We ran dielectric-dependent PBE0 on amorphous Ti0.9Si0.1O2 on Si3Ge (remark: a learned potential made the glass; this method failed its lab check) and found that its theoretical insulator gap is 5.001 eV.
We ran r2SCAN+rVV10 on Pnma LaScO3(100) on Im-3m Mo(110) (remark: an idealized interface; this method failed its lab check) and found that its inverse interface capacitance with relaxed ions is -0.4 m²/F and its added equivalent oxide thickness with relaxed ions is -0.1 Å.